Computed values

DFT (LDA) predicts that vanadium on the Ti site in titanium niobium molybdenum carbide (TiNb₃Mo₂C₃) [P3m1] (1 in 4) has an electronic DOS in a window of about ±0.4 eV centered on the Fermi energy of 0.519 states/eV per atom.

rev-vdW-DF2 predicts that Bi on the Te site (Bi_Te) (next to 3 Ti) in TiMoSe₂Te₂ [P3m1] (1 in 8) has an electronic DOS in a window of about ±0.4 eV centered on the Fermi energy of 0.464 states/eV per atom.

DFT (PBE) gives a neutral Si vacancy (V_Si) (5-fold site) in strontium gold silicide (SrAuSi₃) [I4mm] (25-atom cell) an electronic DOS in a window of about ±0.4 eV centered on the Fermi energy of 0.281 states/eV per atom.

DFT (PBEsol) gives a neutral native Hg interstitial (Hgᵢ) in mercury zinc arsenide (HgZn₄As₃) [P4/mmm] (32-atom cell) an electronic DOS in a window of about ±0.4 eV centered on the Fermi energy of 0.270 states/eV per atom.

r2SCAN+D3(BJ) predicts that Li₃Ag intermetallic [Fm3̄m] has an electronic DOS in a window of about ±0.4 eV centered on the Fermi energy of 0.339 states/eV per atom.

DFT (LDA) gives a neutral Sn vacancy (V_Sn) in GeSiCSn [P3m1] (36-atom cell) an electronic DOS in a window of about ±0.4 eV centered on the Fermi energy of 0.197 states/eV per atom.

DFT (PBE) predicts that magnesium cadmium zinc oxide (MgCd₂ZnO₄) [Pmmm] has an electronic DOS in a window of about ±0.4 eV centered on the Fermi energy of 0.020 states/eV per atom.

DFT (PBE) gives hafnium tungsten carbide (Hf₃W₃C₅) [Cm] an electronic DOS in a window of about ±0.4 eV centered on the Fermi energy of 0.357 states/eV per atom.

DFT (PBEsol) predicts that a neutral C vacancy in Ti2HfCN2 [P-3m1] (24-atom cell) has an electronic DOS in a window of about ±0.4 eV centered on the Fermi energy of 0.322 states/eV per atom.

PW91 gives hexagonal Ti₅Si₃ an electronic DOS in a window of about ±0.4 eV centered on the Fermi energy of 0.718 states/eV per atom.

DFT (PBE) predicts that AgPdAl₂ intermetallic [Fm3̄m] has an electronic DOS in a window of about ±0.4 eV centered on the Fermi energy of 0.212 states/eV per atom.

PBE+D3(BJ) predicts that SbVSe₄ [P6̄m2] has an electronic DOS in a window of about ±0.4 eV centered on the Fermi energy of 0.513 states/eV per atom, a spin polarization around the Fermi energy of -11.09 % and a largest on-site spin moment of 0.972 μ_B.